Compound	Symmetry	Method	Result	experiment
tetragonal NpPd2Ge2	P4/nmm, No. 129	GGA-PBEsol	magnetic moment 0.00 μB per atom	-
monoclinic Li2GaMoO4	P2/c, No. 13	r2SCAN+U	volume 9.4 Å³ per atom	-
Re2NiAl2	I4/mmm	r2SCAN meta-GGA	formation energy -0.44 eV per atom	-
Sr2Mn2AgAs3	P3m1	r2SCAN meta-GGA	volume 24.2 Å³ per atom	-
GdRh2SiB	I4mm	GGA-PBE	volume 14.9 Å³ per atom	-
monoclinic CoMn3O8	Pm, No. 6	r2SCAN+U	volume 9.8 Å³ per atom	-
monoclinic Bi2O3	P2_1/m, No. 11	r2SCAN+rVV10	formation energy -1.30 eV per atom	Bi2O3 (P21/c): formation enthalpy -577 kJ/mol (298 K)
orthorhombic KUVO6	Cmme, No. 67	r2SCAN meta-GGA	formation energy -2.87 eV per atom	-